Crystal  System  Theory  Remark  C_Q (e²qQ/h) of ⁷¹Ga [MHz]  Quadrupolar asymmetry parameter ηQ
amorphous InGaZnO4 with a low mass density of 5.24 g cm⁻³  Ga atom (bonded to 4 O; 3.78 Å from the defect) at interstitial H (charge -1; as H on metal; nearest metals In at 1.9 Å, In at 2.1 Å, Ga at 3.1 Å, Zn at 3.3 Å and Zn at 3.5 Å)  r2SCAN meta-GGA  such values missed their lab check; a learned potential made the glass; usually not the lowest form at this charge  -14.2  0.31